When the third transition state (TS3) on the pathway in which OH⁻ attacks GeH(SiH3)(OH)-SiH3 (a cluster representing SiGe) in water and cleaves its Ge–Si bond (3 further explicit waters, etchant at 1 mol/L, associative path; at this point: H transfer) is calculated with ωB97M-V/SMD//B3LYP-D4, the IAO atomic charge at the Ge centre is 0.98 e and the net atomic charge of the leaving Si from IAO population analysis is 0.00 e.

When MoF5 adsorbed on Mo(110) is calculated with RPBE//rev-vdW-DF2 (remark: the same calculation in rev-vdW-DF2 missed its lab check on binding energies; some starts fell apart, so it may be short-lived), the adsorption Gibbs free energy ΔG_ads(T, p) at T = 200 °C and p = 10 Pa, harmonic approximation is -1.16 eV, the adsorption Gibbs free energy ΔG_ads(T, p) at T = 300 °C and p = 10 Pa, harmonic approximation is -0.86 eV and the adsorption Gibbs free energy ΔG_ads(T, p) at T = 400 °C and p = 10 Pa, harmonic approximation is -0.57 eV.

We ran rev-vdW-DF2 on SiCl4 adsorbed on tetragonal MoSi2(110) with mixed Mo/Si termination and found that its shortest Cl-Mo distance (adsorbate Cl, surface Mo) is 2.54 Å, its shortest Si-Si bond length at the adsorbate/surface interface is 2.45 Å and its maximum Cl-Si bond length within the adsorbate is 2.39 Å.

When the gas-phase dissociative ionization e⁻ + Ti(CF3)(OMe)3 → Ti(OMe)3⁺ + CF3 + 2 e⁻ is calculated with ωB97M-V//ωB97X-D3(BJ) (remark: not checked against measurements), the thermodynamic energy threshold E_thr at 0 K is 9.35 eV.